compound  system  theory  remark  result
aqueous B-O bond cleavage of [BF3-OSiH3]⁻ (borosilicate glass cluster model) by water  3 further explicit waters, in pure water, an alternative to the lowest path found, dissociative path  DLPNO-CCSD(T)/CBS//B3LYP-D4 plus ωB97M-V/SMD solvation  this method missed its lab check; rough, as a constrained structure stands in for a saddle  activation free energy at 25 °C (largest rise from the reactants or any earlier minimum) 164.4 kJ mol⁻¹
wet-etch step in which HCl in water breaks the V-O bond of the V2O5 cluster model VO(OH)2-OVO(OH)2  with 3 extra waters treated explicitly, 1 mol L⁻¹ preassembled etchant, metal first coordinates the incoming group  PBE0-D3(BJ)/SMD//B3LYP-D4  this method missed its lab check; the metal has fewer neighbors than in many solids, so may react far more easily than its film; the metal may hold too few waters; ωB97M-V's barriers on metals are below measured ones; forms with a further bridge, which can be much lower, were left out  activation free energy at 25 °C (largest rise from the reactants or any earlier minimum) 55.1 kJ mol⁻¹; common logarithm of the transition-state theory (TST) rate per bond per second with 1 molar pre-associated etchant at 25 °C 3.1
Al–O cleavage reaction Al(OH)2(H2O)–OSi(OH)3 + H2O2 in water (aluminum silicate cluster model, O–O bond unbroken)  plus 3 explicit H2O, etchant conc. 1 M, route beginning with attachment of the incoming group to the metal  r²SCAN-D4/SMD//B3LYP-D4  this method missed its lab check; the metal has fewer neighbors than in many solids, so may react far more easily than its film; the metal may hold too few waters; ωB97M-V's barriers on metals are below measured ones; forms with a further bridge, which can be much lower, were left out  activation free energy at 25 °C (largest rise from the reactants or any earlier minimum) 52.0 kJ mol⁻¹; log10(k_Eyring/s⁻¹) per bond at 25 °C with 1 mol/L etchant 3.7
the aqueous cleavage of the Si-N bond of Si(NH2)2(OH)-NHSiH3 (a cluster model of silicon nitride) by H3PO4  2 further explicit waters, etchant at 1 mol/L, associative path  r²SCAN-D4/SMD//B3LYP-D4  this method missed its lab check; probably overstates the barrier, as another protonated group would leave first; another path, with a much lower barrier, may be taken instead; ωB97M-V's Si-N barriers are far below those from measured etch rates  activation free energy at 25 °C (largest rise from the reactants or any earlier minimum) 41.1 kJ mol⁻¹; log10(k_Eyring/s⁻¹) per bond at 25 °C with 1 mol/L etchant 5.6
NH3-assisted hydrolysis of the Ge–Ge bond in the germanium cluster model GeH(OH)2-GeH3 in aqueous solution  1 M etchant, 3 more waters treated explicitly, associative channel  LC-ωPBE-D3(BJ)/SMD//B3LYP-D4  this method missed its lab check; ωB97M-V's barriers for Ge and SiGe are far above those from measured etch rates  activation free energy at 25 °C (largest rise from the reactants or any earlier minimum) 114.1 kJ mol⁻¹; log10(k_Eyring/s⁻¹) per bond at 25 °C with 1 mol/L etchant -7.2
cleavage of the Si(OH)F-Si backbond by NH2O⁻ in water on an edge of the H-capped Si10 cage model of Si(100)  1 M etchant, 3 more waters treated explicitly, associative channel  r²SCAN-D4/SMD//B3LYP-D4  this method missed its lab check  activation free energy at 25 °C (largest rise from the reactants or any earlier minimum) 21.9 kJ mol⁻¹; log10(k_Eyring/s⁻¹) per bond at 25 °C with 1 mol/L etchant 8.9
Si–N bond-breaking reaction of Si(NHSiH3)2(NH2)-NH2 (a cluster representing silicon nitride) with HF and H3PO4 in water  3 more waters included explicitly, 1 mol dm⁻³ etchant with its components already associated, proceeds associatively, not by the lowest path found  ωB97M-V/SMD//B3LYP-D4  this method missed its lab check; ωB97M-V's Si-N barriers are far below those from measured etch rates  activation free energy at 25 °C (largest rise from the reactants or any earlier minimum) 41.3 kJ mol⁻¹
Si–N bond-breaking reaction of Si(NH2)3-NH2 (a cluster representing silicon nitride) with HF and H3PO4 in water  3 more waters included explicitly, 1 mol dm⁻³ etchant with its components already associated, proceeds associatively, not by the lowest path found  ωB97M-V/C-PCM//B3LYP-D4  this method missed its lab check; rough, as a constrained structure stands in for a saddle; ωB97M-V's Si-N barriers are far below those from measured etch rates  activation free energy at 25 °C (largest rise from the reactants or any earlier minimum) 38.4 kJ mol⁻¹
wet-etch step in which HF in water breaks the Si-O bond of the SiO2 cluster model Si(OH)F2-OSiH3  1 further explicit water, etchant at 1 mol/L, associative path  ωB97M-V/C-PCM//B3LYP-D4  this method missed its lab check  activation free energy at 25 °C (largest rise from the reactants or any earlier minimum) 61.3 kJ mol⁻¹; log10(k_Eyring/s⁻¹) per bond at 25 °C with 1 mol/L etchant 2.1
wet-etch step in which HCl in water breaks the Y-O bond of the Y2O3 cluster model Y(OH)2(H2O)-OY(OH)2(H2O)  with 3 extra waters treated explicitly, 1 mol L⁻¹ preassembled etchant, metal first coordinates the incoming group  ωB97M-V/C-PCM//B3LYP-D4  this method missed its lab check; the metal has fewer neighbors than in many solids, so may react far more easily than its film; the metal may hold too few waters; ωB97M-V's barriers on metals are below measured ones; forms with a further bridge, which can be much lower, were left out  activation free energy at 25 °C (largest rise from the reactants or any earlier minimum) 82.0 kJ mol⁻¹; common logarithm of the transition-state theory (TST) rate per bond per second with 1 molar pre-associated etchant at 25 °C -1.6
aqueous hydrolysis of the Si-O bond of Si(OH)3-OSi(NH2)3 (SiON cluster model) assisted by H3PO4  3 additional explicit water molecules, 1 M etchant, associative pathway, not the lowest path found  ωB97M-V/SMD//B3LYP-D4  this method missed its lab check  activation free energy at 25 °C (largest rise from the reactants or any earlier minimum) 81.7 kJ mol⁻¹
Si–H cleavage through H3PO4-assisted water attack on Si(OH)3-H in aqueous solution  1 M etchant, 3 more waters treated explicitly, associative channel  ωB97M-V/SMD//B3LYP-D4  this method missed its lab check  activation free energy at 25 °C (largest rise from the reactants or any earlier minimum) 105.2 kJ mol⁻¹; log10(k_Eyring/s⁻¹) per bond at 25 °C with 1 mol/L etchant -5.6; log k2 (Eyring, per bond, k2 in M⁻¹ s⁻¹, 25 °C, infinite dilution) -5.6
neutral aqueous hydrolysis of Sc(OH)F(H2O)–OSc(OH)2(H2O) (a cluster mimicking Sc2O3) at the Sc–O bond  hydrolyzed in pure water, 3 more waters included explicitly  ωB97M-V/SMD//B3LYP-D4  this method missed its lab check; the metal has fewer neighbors than in many solids, so may react far more easily than its film; the metal may hold too few waters; ωB97M-V's barriers on metals are below measured ones; forms with a further bridge, which can be much lower, were left out  activation free energy at 25 °C (largest rise from the reactants or any earlier minimum) 43.8 kJ mol⁻¹; base-10 logarithm of the per-bond Eyring rate (s⁻¹) in neat water at 25 °C 5.1
the aqueous oxidation of the Al-As bond of Al(OH)2(H2O)-AsH2 (a cluster model of AlAs) by H2O2  3 further explicit waters, etchant at 1 mol/L, multistep oxidation  r²SCAN-D4/SMD//B3LYP-D4  this method missed its lab check; the metal has fewer neighbors than in many solids, so may react far more easily than its film; the metal may hold too few waters; ωB97M-V's barriers on metals are below measured ones  activation free energy at 25 °C (largest rise from the reactants or any earlier minimum) 21.9 kJ mol⁻¹; log10(k_Eyring/s⁻¹) per bond at 25 °C with 1 mol/L etchant 9.0
the aqueous oxidation of the Si-C bond of Si(OH)F2-CH2SiH3 (a cluster model of SiC or SiCO) by H2O2  3 further explicit waters, etchant at 1 mol/L, multistep oxidation  LC-ωPBE-D3(BJ)/SMD//B3LYP-D4  this method missed its lab check  activation free energy at 25 °C (largest rise from the reactants or any earlier minimum) 159.0 kJ mol⁻¹; log10(k_Eyring/s⁻¹) per bond at 25 °C with 1 mol/L etchant -15.1
aqueous HO2⁻ oxidizing the Si-Si bond of the silicon model cluster SiH3-SiH3  1 M etchant, 2 extra explicit solvent waters, competing path to the lowest found, oxidation in multiple steps  ωB97M-V/C-PCM//B3LYP-D4  this method missed its lab check  activation free energy at 25 °C (largest rise from the reactants or any earlier minimum) 48.4 kJ mol⁻¹